| compound | system | theory | remark | thermochemical threshold at 0 K [eV] |
|---|---|---|---|---|
| Cl-atom loss on electron ionization of gaseous ZnCl(NC4H8) (products: Zn(NC4H8)⁺ + Cl + 2 e⁻) | ligand: pyrrolidino | r2SCAN-D4//ωB97X-D3(BJ) | not checked against measurements | 11.42 |
| gas-phase dissociative ionization e⁻ + Ru(dmbd)(CO)2 → Ru(dmbd)(CO) + CO⁺ + 2 e⁻ | dmbd: 2,3-dimethylbutadiene | ωB97M-V//ωB97X-D3(BJ) | not checked against measurements | 15.97 |
| dissociative ionization of gaseous BCl3(AsH3) by electron impact to give BCl3 + AsH3⁺ + 2 e⁻ | - | r2SCAN-D4//ωB97X-D3(BJ) | not checked against measurements | 9.66 |
| gas-phase dissociative electron attachment e⁻ + InCl2(NEt2) → InCl2 + NEt2⁻ | - | B2GP-PLYP-D3(BJ)//ωB97X-D3(BJ) | not checked against measurements | 1.77 |